Simulation summary

Si0.5Ge0.5(100)-(2×1), with one H on each dimer atom, etch step (*Ge)(*GeH)(*Si)SiF + HF(g) → (*Ge)(*Si)SiF2 + *GeH2 (HF breaking the Si-Ge dimer bond), at a site where one Si atom starts bonded to F at 1.61, Si at 2.36, Ge at 2.39, Ge at 2.45 Å, 1.22 nm² cell | transition-state theory on r2SCAN+rVV10 (remark: this method missed its lab check on barriers; one random arrangement of the alloy) | log10 of the rate of crossing the barrier in s⁻¹ (from the gas at 1 Torr, per free site, 25 °C): -13.1 | log10 of the rate of crossing the barrier in s⁻¹ (from the gas at 1 Torr, per free site, 250 °C): -6.1 | log10 of the rate of crossing the barrier in s⁻¹ (from the gas at 1 Torr, per free site, 600 °C): -2.3 | log10 of the rate constant of crossing the barrier in s⁻¹ (from the adsorbed state, 25 °C): -9.5 | log10 of the rate constant of crossing the barrier in s⁻¹ (from the adsorbed state, 250 °C): -0.1 | log10 of the rate constant of crossing the barrier in s⁻¹ (from the adsorbed state, 600 °C): 4.9
Si(111) with one H on each top Si atom, etch step (*Si)GeHF2 + H2O(g) → *SiH + GeHF2(OH)(g) (H2O breaking the last Ge-Si back bond), 1.15 nm² cell | transition-state theory on RPBE//r2SCAN+rVV10 (remark: r2SCAN+rVV10 missed its lab check on barriers) | log10 of the rate of crossing the barrier in s⁻¹ (from the gas at 1 Torr, per free site, 25 °C): -29.2 | log10 of the rate of crossing the barrier in s⁻¹ (from the gas at 1 Torr, per free site, 250 °C): -15.6 | log10 of the rate of crossing the barrier in s⁻¹ (from the gas at 1 Torr, per free site, 600 °C): -8.2
amorphous SiO2 with a surface OH concentration of 4.1 × 10¹⁴ cm⁻², etch step (*O)2Si(OH)2 + HF(g) → (*O)SiF(OH)2 + *OH (HF breaking the Si-O back bond; once the site has reacted with 1 H2O), at the Si that starts bonded to O at 1.61, O at 1.63, O at 1.63 and O at 1.63 Å, whose 1.63 Å bond breaks, 1.45 nm² cell | transition-state theory on HSE06-D3(BJ)//r2SCAN+rVV10 with a ωB97M-V cluster correction (remark: r2SCAN+rVV10 missed its lab check on barriers; one patch of a glass that a learned potential made; one site of one small amorphous model; the surface is metastable, as it has a lower form) | log10 of the rate of crossing the barrier in s⁻¹ (from the gas at 1 Torr, per free site, 25 °C): -11.4 | log10 of the rate of crossing the barrier in s⁻¹ (from the gas at 1 Torr, per free site, 250 °C): -5.7 | log10 of the rate of crossing the barrier in s⁻¹ (from the gas at 1 Torr, per free site, 600 °C): -2.6 | log10 of the rate constant of crossing the barrier in s⁻¹ (from the adsorbed state, 25 °C): -10.3 | log10 of the rate constant of crossing the barrier in s⁻¹ (from the adsorbed state, 250 °C): -0.8 | log10 of the rate constant of crossing the barrier in s⁻¹ (from the adsorbed state, 600 °C): 4.2